DFT results

PBEsol on r2SCAN+rVV10 geometries gives a free-standing (001) film of 6 cation layers cut from polar orthorhombic (Pca21) HfO2 (polar axis c, at +1.5% biaxial strain, with 1 × (OH⁻ added on the positive face and H⁺ added on the negative face) per 27 Å² cell) (remark: not checked against measurements; rough, as the bare film leaves this phase) a formation energy per pair of surface charges from the clean film and H2O (negative when energetically favoured) of -0.886 eV.